| compound | symmetry | method | remark | result |
|---|---|---|---|---|
| Sc2AsO2 | I4/mmm | r2SCAN+SOC | - | average DOS within approximately ±0.2 eV of the Fermi level 0.126 states/eV per atom |
| Al2Mn | P6/mmm, No. 191 | TM | not the ground state | average DOS within approximately ±0.2 eV of the Fermi level 0.682 states/eV per atom; average electron speed at the Fermi level 3.174 10⁵ m/s; spin polarisation near the Fermi level -39.15 %; highest spin moment of any atom 2.004 μB |